Calculated properties

## Ba5Nb4O15 (P-3m1)
r2SCAN results
net magnetization: 0.00 Bohr magnetons per atom

## Co4Ga3Ge (Im-3m, #229)
r2SCAN, for the best-conducting or the mean polarisation results
remark: above a zero of ε1 at 1.37 eV that is too damped to count
energy of the lowest-lying plasmon mode for the most conducting or the mean polarization: 19.86 eV

## CaCo2O4 (I41/a, #88)
r2SCAN+U+rVV10 results
rigidity modulus: 52 GPa
Young's modulus: 139 GPa

## YInSe3 (Pnma), wavelength: 850, thickness: 600, diameter: 5, bias: 1.2, gap: HSE06, bands: hse06
AMSET (on HSE06's bands) results
electron mobility in the photodiode: 59.1 cm²/(V s)
hole mobility in the photodiode: 8.8 cm²/(V s)

## MgNi9O10 (P-1, #2)
derived from displacements and Berry phases for the dielectric response (r2SCAN+U) results
lowest polar phonon frequency: 361 1/cm

## MnAl12 (Im-3, #204)
r2SCAN results
maximum on-site magnetic moment: 2.09 μB
net magnetization: 0.00 T
spin polarization ratio at the Fermi energy (absolute value): 0.00 %
lowest energy among non-FM spin configurations, referenced to FM: -97 meV per magnetic atom

## tetragonal BaO2 (I4/mmm)
r2SCAN0 results
calculated band gap: 4.74 eV

## Zr6AgIn (I-4m2, #119)
r2SCAN results
V/N: 21.8 Å3/atom